Computed values

Re(0001) with 1.0×10¹⁴ Cl/cm² on its terrace, etch step *ReCl + *Cl → ReCl2(g) (the Re is an adatom, and takes Cl from the terrace), 1.05 nm² supercell by r2SCAN+rVV10 -> Re-Cl distance at the transition state (a bond that the reaction forms) 2.70 Å, Re-Cl distance at the transition state (a bond that the reaction breaks, shortest of 3) 2.49 Å, Re-Cl distance at the transition state (a bond that the reaction breaks, longest of 3) 4.09 Å, lower bound on the transition state's imaginary frequency 79 cm-1